Calculated properties

Compound; Case; Functional; Remark; Dipolar hyperfine parameter T for ⁶¹Ni (A∥ = A_iso + 2T) [MHz]
Si-I; Ni_i–Zn_Si center, charge -1, spin 1/2, about Cs symmetry, nucleus: Ni with 5 Si at 2.30 to 2.34 Å and 1 Zn at 2.38 Å, part of the defect and with the most spin; HSE06; "transition-metal guests' couplings missed their lab check; the orbital term is left out, and may be large"; 39.4